First-principles data

HfZrO4 [Pc], Y on Zr's site, polar orthorhombic phase, Hf and Zr in alternate (001) planes, charge -1, atom: O with 1 Hf at 2.05 Å, 1 Zr at 2.08 Å and 1 Y at 2.15 Å, 2.2 Å from the defect
functional: HSE06 ΔSCF on r2SCAN geometries
remark: such values missed their lab check
O 1s XPS chemical shift vs. the equivalent site in the defect-free crystal: -0.45 eV
O 1s core-level shift with respect to the site-averaged pristine bulk value: -0.68 eV

V_O + 1H defect complex in a-InGaZnO4 (3 K/ps quench), mean across sites
functional: hybrid DFT (HSE06)
remark: a learned potential made the glass; not checked against measurements; the RPA puts such levels lower in energy; leaves out sites that trap nothing, so probably too deep for the whole film; some of its traps are shallow in r2SCAN, and may ionise in a larger cell
transition level (+/-) below E_c: -0.74 eV
thermodynamic transition level ε(+1/-1) measured downwards from the CBM, after any downhill hop in each charge state: -0.85 eV

amorphous Ga-Zn-O with Ga:Zn = 1:5, Zn atom (bonded to 4 O; 3.42 Å from the defect) at an O vacancy (charge 0; the missing O was bonded to 4 Zn; nearest metals Zn at 1.5 Å, Zn at 1.7 Å, Zn at 2.0 Å, Zn at 2.1 Å and Zn at 2.8 Å)
functional: DFT (r2SCAN)
remark: such values missed their lab check; a learned potential made the glass
C_Q (e²qQ/h) of ⁶⁷Zn: -22.7 MHz
η (EFG): 0.73

gas-phase reaction As(NHMe)3 → AsH(NHMe)2 + HN=CH2
functional: transition-state theory on ωB97M(2)//PBE0-D3(BJ)
remark: not checked against measurements
log10 of the high-pressure-limit rate constant in s⁻¹ at 200 °C: -12.1
log10 of the high-pressure-limit rate constant in s⁻¹ at 300 °C: -7.7
log10 of the high-pressure-limit rate constant in s⁻¹ at 400 °C: -4.6

reaction RhCl(CO)2* + O* → RhCl(CO)* + CO2* on Rh(111) precovered with 9.9 O per nm², 1.01 nm² of surface per periodic cell
functional: harmonic transition-state theory on optB88-vdW//rev-vdW-DF2
remark: the same calculation in rev-vdW-DF2 missed its lab check on clean surfaces' barriers; the layer rearranges into a higher form than its reference, and a lower one may exist; the search may have missed a lower arrangement of the layer; the barrier may be too low, as DFT didn't follow the whole path; DFT didn't follow the whole path; may be too fast, as any rise to the separated fragments isn't counted
log10 of the forward rate coefficient in s⁻¹ per surface site at 200 °C, for unit coverages of the reactants: 1.2
log10 of the forward rate coefficient in s⁻¹ per surface site at 300 °C, for unit coverages of the reactants: 3.3
log10 of the forward rate coefficient in s⁻¹ per surface site at 400 °C, for unit coverages of the reactants: 4.8

gas-phase reaction TaF4Cl → TaF3Cl + F
functional: a collision-limit estimate on ωB97M-V//PBE0-D3(BJ)
remark: not checked against measurements
log10 of the upper-bound first-order rate constant (s⁻¹) in the high-pressure limit at 200 °C: -44.1
log10 of the upper-bound first-order rate constant (s⁻¹) in the high-pressure limit at 300 °C: -33.3
log10 of the upper-bound first-order rate constant (s⁻¹) in the high-pressure limit at 400 °C: -25.7

the gas-phase reaction Y(SMe)3 → Y(SMe)2 + SMe
functional: ωB97M(2)//PBE0-D3(BJ)
remark: not checked against measurements
BDE at 298 K: 366.9 kJ/mol

the reaction CCH2CH2CCCH2CHC* → CCH2CH2C* + CCH2CHC* on Ir(211) precovered with 3.7 O per nm², 1.09 nm² cell
functional: r2SCAN+rVV10//rev-vdW-DF2
remark: the same calculation in rev-vdW-DF2 missed its lab check on clean surfaces' barriers; the layer rearranges into a higher form than its reference, and a lower one may exist
forward activation barrier from the adsorbed reactant: 0.91 eV

AlF* on Al-terminated Al3Ta(110)
functional: rev-vdW-DF2
adsorption zero-point energy difference, adsorbed minus free state: 0.03 eV
net atoms-in-molecules (AIM) charge of the adsorbate: -0.15 e
work function shift on adsorption at 1 adsorbate per 1.4 nm²: 0.59 eV
maximum harmonic vibrational wavenumber of the adsorbate: 756 cm⁻¹

metathesis reaction MoO2F2 + AlCl3 → MoO2ClF + AlCl2F in the gas phase
functional: collision theory for hard spheres 5 Å across
remark: not checked against measurements; no saddle was found, and the real rate may be far lower
decadic logarithm of an upper limit on the reaction rate constant in cm³ per molecule per second at 100 °C in the high-pressure limit: -9.6
decadic logarithm of an upper limit on the reaction rate constant in cm³ per molecule per second at 200 °C in the high-pressure limit: -9.5
decadic logarithm of an upper limit on the reaction rate constant in cm³ per molecule per second at 300 °C in the high-pressure limit: -9.5
decadic logarithm of an upper limit on the reaction rate constant in cm³ per molecule per second at 400 °C in the high-pressure limit: -9.5

amorphous SiO2 dried to 1.4 free OH per nm², with strained Si atoms exposed, full inhibitor layer of butanethiol (bound by BuSH → C4H9S* + H*, opening a bond of the surface), 0.7 molecules per nm² in a 1.45 nm² surface cell
functional: r2SCAN+rVV10
remark: one more molecule would fit; one patch of a glass that a learned potential made; sensitive to the site; the slab has a lower form
slab HOMO energy vs. vacuum: -6.79 eV
slab CBM position on the absolute (vacuum) energy scale: -2.00 eV

formation of dissolved [Ni(C4H2O4)(H2O)5] from [Ni(H2O)6]²⁺ and C4H2O4²⁻ in water with release of H2O, ligand, in any protonation state: maleate
functional: r2SCAN-D4/SMD//B3LYP-D4 with 12 explicit outer waters
remark: the same calculation in ωB97M-V/SMD missed its lab check; the method's mean absolute error on like measurements is 1.9 log units
log10 of the stability constant at 25 °C: 7.3

CCCHCO(ads) → CHCC(ads) + CO(ads) on Ru(10-11)
functional: RPBE//rev-vdW-DF2
remark: not checked against measurements
reaction energy for separately adsorbed reactants and products: -0.86 eV

H3PO4-promoted Si–N hydrolysis of the silicon nitride model cluster Si(NH2)(OH)2-NH2 in water, 1 M etchant, 3 more waters treated explicitly, associative channel
functional: ωB97M-V/SMD//B3LYP-D4
remark: this method missed its lab check
electronic energy ΔE of the third reaction intermediate (adduct) measured from the separated reactants: -150.8 kJ/mol
electronic energy of TS4 (Si–N bond cleavage) relative to the separated reactants: -106.9 kJ/mol
electronic energy of the post-reaction complex with respect to the separated reactants: -136.9 kJ/mol

H-terminated Si0.25Ge0.75(001)-(2×1), pseudomorphically strained to Si (−3.0%), reaction H* + H* → H2(g) (recombinative desorption) at the two atoms of one dimer (Si-H and Si-H), cell cross-section 2.36 nm² parallel to the surface
functional: transition-state theory on r2SCAN+rVV10
remark: this method missed its lab check on barriers; one random arrangement of the alloy
common logarithm of the reaction rate constant over the barrier (s⁻¹) at T = 300 °C: -9.4
common logarithm of the reaction rate constant over the barrier (s⁻¹) at T = 400 °C: -6.0
common logarithm of the reaction rate constant over the barrier (s⁻¹) at T = 500 °C: -3.5

bare Cu(111), full inhibitor layer of 1-hexene (bound by BuCHCH2 → C6H11* + ½ H2), 1.48 nm² cell, 2.7 molecules per nm²
functional: r2SCAN+rVV10
remark: this method missed its lab check on layers' densities and losses; the full layer is unfavourable at 200 °C and 100 Pa
average ΔE of reaction per molecule: -0.25 eV
reaction energy of re-inserting the least stable molecule into the layer: -0.18 eV